HSE12s predicts that monoclinic ordered Mg0.125Zn0.875O [C2/m, #12] has a calculated largest spacing between adjacent energy levels near the Fermi level of 3.477 eV and a calculated electronic gap between occupied and empty levels of 3.477 eV.